First-principles data

| formula | case | method | remark | result |
|---|---|---|---|---|
| NH<sub>2</sub>/NH-terminated amorphous Si<sub>3</sub>N<sub>4</sub> (4.3 NH<sub>2</sub>/nm², 4.3 NH/nm²) | bis(ethylcyclopentadienyl)ruthenium adsorbed on a full inhibitor layer of butyltrihydroxysilane (bound by Si(nBu)(OH)3 + NH2* → SiC4H11O3* + NH3; 3.4 per nm²), less one molecule per cell,, 1.16 nm² of surface per supercell | transition-state theory on optB88-vdW//r²SCAN+rVV10 | not checked against measurements; one patch of a glass that a learned potential made; the reference layer relaxed to a lower form; the slab has a lower form; with estimated vibrations | Arrhenius activation energy of molecular desorption (250 °C) 1.52 eV; log10 of the rate constant of molecular desorption in s⁻¹ (150 °C) 0.2; log10 of the rate constant of molecular desorption in s⁻¹ (250 °C) 3.6; log10 of the rate constant of molecular desorption in s⁻¹ (350 °C) 6.0 |
| Ru(0001) (bare) against a-Si<sub>3</sub>N<sub>4</sub> terminated by NH<sub>2</sub> at 4.3 per nm² and NH at 4.3 per nm² | initial uptake of tetrakis(dimethylamido)titanium after the inhibitor acetic acid (100 Pa; a full layer wherever it stays), at 10 Pa precursor | transition-state theory on rev-vdW-DF2//r²SCAN+rVV10 (no better than guessing on published processes) | this method missed its lab check on sticking probabilities; first steps on ideal surfaces, not a film's selectivity; one patch of a glass that a learned potential made; the slab has a lower form; this approach missed its lab check on selectivity; uptake on Ru(0001) is rough | log10 of the uptake rate on Ru(0001) over that on Si3N4 (150 °C) -34.9; log10 of the uptake rate on Ru(0001) over that on Si3N4 (250 °C) -28.8; log10 of the uptake rate on Ru(0001) over that on Si3N4 (350 °C) -24.6 |
| a-In–Ga–Zn–O with cation ratio In:Ga:Zn = 1:1:4 | Zn atom (bonded to 5 O; 3.52 Å from the defect) at interstitial H (charge -1; as H on metal; nearest metals Ga at 1.5 Å, Ga at 2.3 Å, Zn at 2.5 Å, Zn at 3.0 Å and Ga at 3.1 Å) | r²SCAN | not checked against measurements; a learned potential made the glass; usually not the lowest form at this charge; without the cell's charged background, about 0.2 eV higher per unit of positive charge; with the core hole its sign may differ | initial-state Zn 1s binding-energy shift (relative to its element's mean in the defect-free film) -0.60 eV; initial-state Zn 1s binding-energy shift (relative to the same atom without the defect) -0.03 eV |
| single Cu adatom at a close-packed Cu(100) step with Co occupying half of the edge sites in alternation | - | transition-state theory on PBEsol | the same calculation in r2SCAN+rVV10 missed its lab check on barriers; the added element's arrangement is assumed | rate per path of hopping on the terrace (25 °C) 70 s⁻¹; rate per path of hopping on the terrace (100 °C) 10000 s⁻¹; rate per path of hopping on the terrace (250 °C) 2.9e+06 s⁻¹; rate per path of hopping on the terrace (400 °C) 6.6e+07 s⁻¹ |